Formula	Symmetry	System	Functional	Remark	Result
gallium phosphide	-	Si-Te pair (Si_{Ga}–Te_{P}), charge 0, C3v symmetry, local vibrational mode: the 2nd highest of 3, mostly of atoms other than the defect's Si, 2-fold degenerate, in a phonon gap	DFT-r2SCAN	its lab check passed, but had no case like this	ω_harm 320 1/cm; ω_harm (64-site cell, 1 k-point) 322 1/cm; harmonic vibrational frequency with silicon-30 substituted for the defect's silicon-28 atom 320 1/cm
CaF2	Fm-3m	La on Ca's site, net spin 1 μB at charge 0 and 0 μB at charge -1, in a metastable form at charge -1	r²SCAN + one-dimensional multiphonon theory with HSE06 coupling	one charge would lose its carrier to a band; such values missed their lab check badly, and real capture can be far faster	electron capture cross-section σ_n at 300 K via direct multiphonon emission, defect charge q = 0 before capture 4e-21 cm²
monoclinic hafnium oxide	-	Nb-Si pair (Nb_{Hf}–Si_{Hf}), μ_tot(q = +1) = 0 μB, μ_tot(q = 0) = 1 μB	HISS	such values missed their lab check	E_rel (q = +1, from the q = 0 geometry) 1.01 eV; mean number of phonons emitted (Huang–Rhys factor) on relaxing in charge state +1 from the charge 0 geometry 16; effective harmonic phonon energy of the q = +1 potential energy curve in the +1/0 configuration coordinate diagram 56 meV; E_rel (q = 0, from the q = +1 geometry) 1.02 eV; mean number of phonons emitted (Huang–Rhys factor) on relaxing in charge state 0 from the charge +1 geometry 17; effective harmonic phonon energy of the q = 0 potential energy curve in the +1/0 configuration coordinate diagram 54 meV
In-Ga-Zn oxide (amorphous, 1:3:6 metal atomic ratio)	-	Zn atom (with a share of the trapped electrons; neighbours O at 1.94, 1.96 and 2.09 Å; nearest metal Ga at 2.43 Å; 4.21 Å from the defect) at interstitial H (charge -1; as a hydroxyl; nearest metals Ga at 2.5 Å, Zn at 2.5 Å, In at 3.0 Å, In at 3.0 Å and Ga at 3.0 Å)	HSE06 ΔSCF on r²SCAN geometries	not checked against measurements; a learned potential made the glass; it may ionize in a larger cell; metals trap two of the electrons, and in HSE06 such forms are almost never as stable as charge +1; without the cell's charged background, about 0.2 eV higher per unit of positive charge	ΔE_B(Zn 2p) with respect to the pristine-film Zn average -0.57 eV
gallium arsenide	-	O-H pair (O_{As}–Hᵢ), total magnetic moment 1 μB for q = +1 and 0 μB for q = 0, metastable configuration at q = 0	DFT-r2SCAN	one charge is never the lowest (negative U); it has rearranged away from the named sites; this method missed its lab check	(0/+) charge transition level above the VBM 0.28 eV; (0/+) charge transition level below the CBM 0.68 eV
α-cristobalite SiO2(101) with 4.9 F per nm²	-	ligand transfer F* + Al(C2H5)3 → C2H5* + AlF(C2H5)2, which hands C2H5 to a top Si atom (originally bonded to 3 O and 1 F), 1.63 nm² cell	ωB97M-V//r²SCAN+rVV10	not checked against measurements	adsorption energy before reaction (negative if bound) -0.70 eV; reaction energy ΔE = E(separated products) − E(separated reactants) -0.87 eV; reaction energy to the adsorbed products, referenced to the separated reactants, excluding desorption -1.46 eV; desorption energy (E_des) of the gas-phase product 0.59 eV
wurtzite CaO with 8 Zn for Ca in 16 formula units	-	one quasi-random cell, stress-free	DFT (LDA)	not checked against measurements; the wurtzite cell's phonons weren't tested	E − E_RS 44.5 meV per formula unit
β-Si₃N₄(0001) covered with OH (6.0 nm⁻²) and NH (6.0 nm⁻²)	-	one impact of a neutral 25 eV Ar atom, perpendicular incidence, aimed 0.1 Å off the highest Si atom, path 0.96 Å from O (1.2 Å above the top) and 1.84 Å from H (1.1 Å above the top), substrate at 0 K, depths from the host's highest atom, positive downward, negative above	r²SCAN molecular dynamics	the total energy wasn't well conserved; one trajectory, not a mean	E_kin of the slab at 1.2 fs 0.00 eV; E_kin of the slab at 7.1 fs 0.00 eV; E_kin of the slab at 13 fs 0.06 eV; E_kin of the slab at 19.1 fs 1.60 eV; E_kin of the slab at 20.3 fs 2.57 eV; E_kin of the slab at 27.1 fs 8.10 eV
HfZrO4	P21	interstitial Pt, an ordered alloy	DFT-HSE06	a further charge may be stable; a lower state may be missing; this method missed its lab check	highest stable charge q 4 e
8-cation-layer (112̄0) free-standing slab of La₂O₃ in the hexagonal P-3m1 phase	-	Miller indices referred to a 3.9 × 3.9 × 6.1 Å cell, 4 H₂O adsorbed per 41 Å² surface cell on each side	r²SCAN+rVV10	not checked against measurements; some molecules are loosely bound and turn easily; sensitive to the arrangement of H	mean bond distance from O to its 3 nearest-neighbor cations at the surface where the vacuum level is lower 2.28 Å; average QTAIM atomic charge of O coordinated to 3 cations at the surface with the lower vacuum level -1.32 e; mean bond distance of OH attached to 1 cation on the side with the lower vacuum level 2.50 Å; average partial charge (Bader) on OH attached to 1 cation on the face where the vacuum level is lower -0.73 e; average cation–OH bond length for OH coordinated to 2 cations on the lower-vacuum-level face 2.52 Å; average net Bader charge of OH with 2 cation neighbors at the lower-vacuum-level surface -0.74 e
otherwise clean Si(001)-(2×1) with a Ge top layer	-	reaction SiHCl* → Si* + HCl(g) (elimination from an adsorbed fragment; the group's Cl leaves with one of its own H atoms) bridging neighbouring atoms of two dimers in one row (Ge and Ge), cell cross-section 2.36 nm² parallel to the surface	rev-vdW-DF2//r²SCAN+rVV10	not checked against measurements; a lower path may exist; the products lie above the transition state; the saddle covers only part of the step	E_a, largest rise from a local minimum to a saddle point 0.84 eV
aluminum antimonide	-	Mg interstitial (Mgᵢ), defects of charge +2 at 1 × 10²⁰ cm⁻³, no scattering by free electrons or holes	r²SCAN + T-matrix and Boltzmann transport	this method missed its lab check on dopants that give free carriers; the defect's scattering is probably a little low	lattice thermal conductivity suppression (1 − κ_L/κ_L,0) at 300 K 41 %; defect contribution to the thermal resistivity at 300 K 11 m K/kW
clean Rh(111) surface	-	band of the symmetric C-H stretch of CH3 bonded to Al and Rh (one mode per cell) at the reacting site before the step Cl* + AlMe2* → AlMe2Cl (earlier: AlMe2Cl monomer dissociates at its bond to Cl), cell covering 1.0 square nanometres	DFT-PBEsol	not checked against measurements	IR intensity per cell from the dynamic dipole normal to the surface 1.0 km/mol
ruthenium(0001) carrying a quarter monolayer of oxygen in hcp hollows, (2×2)	-	band of the bend of CH bonded to two C and Pt (mixed with the C-C stretch of CH bonded to two C and Pt; antisymmetric deformation of CH3 bonded to Pt; the highest in wavenumber of 5 such; one mode per cell) at the reacting site after the step Pt(MeCp)Me3 → C9H15Pt* + H* (Pt(MeCp)Me3 dissociates at a C-H bond of the ring's methyl), cell covering 1.0 square nanometres	rev-vdW-DF2	such values missed their lab check in r2SCAN+rVV10; the product may have lower forms	harmonic vibrational wavenumber ν̃ 1401 1/cm
H on an interstitial site of the Si-terminated NiSi₂(111) / N-terminated TiN(111) coincidence interface	-	0.88 nm² of interface per solute atom, surface cell ratio 7:12, relative rotation 10.9°, residual TiN strain -2.8% / -2.8%	DFT-r2SCAN	not checked against measurements; an idealized interface, with no sites tried inside the TiN; the conductor would break within itself first; the fracture surfaces are metastable	E_FS^seg, bulk NiSi₂ interstitial site to TiN fracture surface (negative if bound) -3.21 eV
Si substitution for Al at the coincidence-lattice interface between IrAl(110) and O-terminated α-quartz SiO₂(0001)	-	substituting for Al 0.6 Å from the interface plane, towards the SiO2, one solute atom per 1.27 nm², matched at 10:6 surface cells, rotated by 0°, SiO2 strained by 1.4% and -0.6%	DFT-r2SCAN	not checked against measurements; an idealized interface, with no sites tried inside the SiO2; the partner has distorted; the host has moments that may be an artifact	energy of the segregated solute minus that of the solute on a substitutional site in bulk IrAl -1.20 eV